First-principles data

With HSE06 + spin-orbit coupling, we obtain for mobile holes (h⁺) in ordered BaTe0.25Se0.75 in Pmmm a Seebeck coefficient at 600 K and a carrier concentration of 1e+18 cm⁻³ of 616 uV/K, a Seebeck coefficient at 600 K and a carrier concentration of 1e+19 cm⁻³ of 420 uV/K, a Seebeck coefficient at 600 K and a carrier concentration of 1e+20 cm⁻³ of 238 uV/K and a Seebeck coefficient at 600 K and a carrier concentration of 1e+21 cm⁻³ of 94 uV/K.
With r2SCAN + spin-orbit coupling, we obtain for free carriers (electrons) in AgMgInF6 in P42nm a Seebeck coefficient at 600 K and a carrier concentration of 1e+18 cm⁻³ of -500 uV/K, a Seebeck coefficient at 600 K and a carrier concentration of 1e+19 cm⁻³ of -304 uV/K and a Seebeck coefficient at 600 K and a carrier concentration of 1e+20 cm⁻³ of -129 uV/K.
Calculations on mobile holes (h⁺) in indium(III) sulfide in I41md with r2SCAN + spin-orbit coupling yield a Seebeck coefficient at 600 K and a carrier concentration of 1e+18 cm⁻³ of 720 uV/K, a Seebeck coefficient at 600 K and a carrier concentration of 1e+19 cm⁻³ of 522 uV/K, a Seebeck coefficient at 600 K and a carrier concentration of 1e+20 cm⁻³ of 326 uV/K and a Seebeck coefficient at 600 K and a carrier concentration of 1e+21 cm⁻³ of 140 uV/K.
Calculations on free carriers (electrons) in Ca2ScGaS5 in Cmc21 with HSE06 + spin-orbit coupling yield a Seebeck coefficient at 600 K and a carrier concentration of 1e+18 cm⁻³ of -543 uV/K, a Seebeck coefficient at 600 K and a carrier concentration of 1e+19 cm⁻³ of -346 uV/K, a Seebeck coefficient at 600 K and a carrier concentration of 1e+20 cm⁻³ of -164 uV/K and a Seebeck coefficient at 600 K and a carrier concentration of 1e+21 cm⁻³ of -44 uV/K.
Calculations on free carriers (electrons) in CaAuAs in P63/mmc with r2SCAN + spin-orbit coupling (remark: The undoped crystal's own electrons and holes change the coefficient by 10 μV/K or more up to 10²⁰ per cm³ at 300 K, up to 10²⁰ at 600 K and up to 10²⁰ at 900 K, and the second set's often at heavier doping and lower temperature too. Those values, of which some even have their sign reversed, hang on the overlap, and on giving electrons and holes the same relaxation time. r2SCAN can close a real gap) yield a Seebeck coefficient at 600 K and a carrier concentration of 1e+18 cm⁻³ of 17 uV/K, a Seebeck coefficient at 600 K and a carrier concentration of 1e+19 cm⁻³ of 14 uV/K, a Seebeck coefficient at 600 K and a carrier concentration of 1e+20 cm⁻³ of -23 uV/K and a Seebeck coefficient at 600 K and a carrier concentration of 1e+21 cm⁻³ of -56 uV/K.
With r2SCAN + spin-orbit coupling, we obtain for electrons in Pd2Sb in Cmc21 (remark: The undoped crystal's own electrons and holes change the coefficient by 10 μV/K or more up to 10²¹ per cm³ at 300 K, up to 10²¹ at 600 K and up to 10²¹ at 900 K, and the second set's often at heavier doping and lower temperature too. Those values, of which some even have their sign reversed, hang on the overlap, and on giving electrons and holes the same relaxation time. HSE06 gives these bands no gap) a Seebeck coefficient at 600 K and a carrier concentration of 1e+18 cm⁻³ of 2 uV/K, a Seebeck coefficient at 600 K and a carrier concentration of 1e+19 cm⁻³ of 2 uV/K, a Seebeck coefficient at 600 K and a carrier concentration of 1e+20 cm⁻³ of 1 uV/K and a Seebeck coefficient at 600 K and a carrier concentration of 1e+21 cm⁻³ of 2 uV/K.
With HSE06 + spin-orbit coupling, we obtain for electrons in MgCdSi2As4 in I-4 a Seebeck coefficient at 600 K and a carrier concentration of 1e+18 cm⁻³ of -492 uV/K, a Seebeck coefficient at 600 K and a carrier concentration of 1e+19 cm⁻³ of -301 uV/K, a Seebeck coefficient at 600 K and a carrier concentration of 1e+20 cm⁻³ of -160 uV/K and a Seebeck coefficient at 600 K and a carrier concentration of 1e+21 cm⁻³ of -78 uV/K.
Calculations on free carriers (electrons) in SrHf(AsO4)2 in C2/m with r2SCAN + spin-orbit coupling yield a Seebeck coefficient at 600 K and a carrier concentration of 1e+18 cm⁻³ of -642 uV/K, a Seebeck coefficient at 600 K and a carrier concentration of 1e+19 cm⁻³ of -444 uV/K, a Seebeck coefficient at 600 K and a carrier concentration of 1e+20 cm⁻³ of -249 uV/K and a Seebeck coefficient at 600 K and a carrier concentration of 1e+21 cm⁻³ of -75 uV/K.
With r2SCAN + spin-orbit coupling, we obtain for electrons in Sr2Ca2BiSbO in I4mm (remark: The undoped crystal's own electrons and holes change the coefficient by 10 μV/K or more up to 10¹⁸ per cm³ at 900 K, and the second set's often at heavier doping and lower temperature too. Those values hang on the gap, and on giving electrons and holes the same relaxation time. r2SCAN usually makes a gap too narrow. HSE06 gives these bands a gap of 0.90 eV) a Seebeck coefficient at 600 K and a carrier concentration of 1e+18 cm⁻³ of -423 uV/K, a Seebeck coefficient at 600 K and a carrier concentration of 1e+19 cm⁻³ of -232 uV/K and a Seebeck coefficient at 600 K and a carrier concentration of 1e+20 cm⁻³ of -86 uV/K.
Calculations on free carriers (electrons) in Zn2Te3O8 in C2/c with HSE06 + spin-orbit coupling yield a Seebeck coefficient at 600 K and a carrier concentration of 1e+18 cm⁻³ of -723 uV/K, a Seebeck coefficient at 600 K and a carrier concentration of 1e+19 cm⁻³ of -525 uV/K, a Seebeck coefficient at 600 K and a carrier concentration of 1e+20 cm⁻³ of -327 uV/K and a Seebeck coefficient at 600 K and a carrier concentration of 1e+21 cm⁻³ of -129 uV/K.
With r2SCAN + spin-orbit coupling, we obtain for free carriers (electrons) in YScIn2O6 in R3 a Seebeck coefficient at 600 K and a carrier concentration of 1e+18 cm⁻³ of -466 uV/K, a Seebeck coefficient at 600 K and a carrier concentration of 1e+19 cm⁻³ of -271 uV/K and a Seebeck coefficient at 600 K and a carrier concentration of 1e+20 cm⁻³ of -105 uV/K.
Calculations on electrons in C6H12Cl2GeSe2 in Cmc21 with r2SCAN + spin-orbit coupling yield a Seebeck coefficient at 600 K and a carrier concentration of 1e+18 cm⁻³ of -698 uV/K, a Seebeck coefficient at 600 K and a carrier concentration of 1e+19 cm⁻³ of -500 uV/K, a Seebeck coefficient at 600 K and a carrier concentration of 1e+20 cm⁻³ of -303 uV/K and a Seebeck coefficient at 600 K and a carrier concentration of 1e+21 cm⁻³ of -117 uV/K.